Computed values

Within HSE06, SnTiO3 (P21/m, no. 11) (biaxially strained by -1.2% in the (010) plane) is found to have a calculated direct gap Eg,dir of 3.152 eV.
Within HSE06, Na4SrAs2 (R-3m) is found to have a calculated direct gap Eg,dir of 1.113 eV and a mh* (harmonic average over directions) of 0.561 m₀.
BeZn3S2Se2 (Cmm2, no. 35) was studied in HSE06, where its calculated direct gap Eg,dir equals 3.269 eV.
B2AsBi (P-4m2) was studied in CAM-B3LYP, where its calculated direct gap Eg,dir equals 4.047 eV.
AgScS2 (P-4m2, no. 115) was studied in PBEsol, where its calculated direct gap Eg,dir equals 2.289 eV.
In2Br4ICl (Cm, no. 8) (same cell size and shape as Sc2Br4ICl) was studied in DD-r2SCANH, where its calculated direct gap Eg,dir equals 4.616 eV.
Within HSE06+D3, TeP2O6F2 (P-3) is found to have a calculated direct gap Eg,dir of 5.139 eV.
Y2Se3 (R-3m, no. 166) (same cell size and shape as Sc2Se3) was studied in LDA, where its calculated direct gap Eg,dir equals 1.088 eV.
Within DD-r2SCANH, Cs5AuO2Te (P4/mmm, no. 123) is found to have a calculated direct gap Eg,dir of 3.404 eV.
Within r2SCAN+SOC, YLi5F8 (I-4m2, no. 119) is found to have a calculated direct gap Eg,dir of 8.906 eV.
Within HSE06, Mg3CdS4 (P-43m, no. 215) is found to have a calculated direct gap Eg,dir of 3.756 eV.
Rb2PoI6 (I4/m, no. 87) was studied in optB88-vdW, where its calculated direct gap Eg,dir equals 1.756 eV.
MgGa2HfO6 (R3, no. 146) (uniaxially strained by +2.4% along [11-20]) was studied in HSE06, where its calculated direct gap Eg,dir equals 5.340 eV.
half-Heusler TaCoSn was studied in DD-RSH-CAM, where its calculated direct gap Eg,dir equals 1.339 eV.
Tl2Ga2S3Te (P3m1, no. 156) was studied in HSE06+D3(BJ), where its calculated direct gap Eg,dir equals 0.707 eV.
Within HSE06, SiN2 (Pa-3, no. 205) (uniaxially strained by +1% along [111]) is found to have a calculated direct gap Eg,dir of 7.261 eV.
NaCuSe (Cmcm, no. 63) was studied in PBEsol, where its calculated direct gap Eg,dir equals 1.798 eV.
Within HISS, BaCaBeSb2 (Cmc21, no. 36) (biaxially strained by -0.8% in the (100) plane) is found to have a calculated direct gap Eg,dir of 0.915 eV, an E(ε) − E(0) of 0.918 meV/atom and a half-trace of the in-plane stress tensor (compression negative) of -0.619 GPa.
cinnabar (HgS) (sheared by +0.75% between the [0001] and [1-100] axes) was studied in LDA, where its calculated direct gap Eg,dir equals 0.692 eV. In experiments on unstrained HgS (α (cinnabar, hexagonal), P3121), the band gap is 2.0 eV.
CsRbCaH4 (I4mm) (+4.5% shear strain between [100] and [001]) was studied in r2SCAN+D4, where its calculated direct gap Eg,dir equals 3.550 eV.
CsKAuP (Ama2, no. 40) (same cell size and shape as RbKAuP) was studied in r2SCAN+D3(BJ), where its calculated direct gap Eg,dir equals 1.282 eV.
TlIO3 (R3m, no. 160) was studied in PBEsol, where its calculated direct gap Eg,dir equals 2.339 eV.
BaPdH6 (R-3m) was studied in HSE06, where its calculated direct gap Eg,dir equals 3.390 eV.
Within SOGGA11-X, In2Ga2Se3Te (Cm) (-1% biaxial strain in the (100) plane) is found to have a calculated direct gap Eg,dir of 2.865 eV.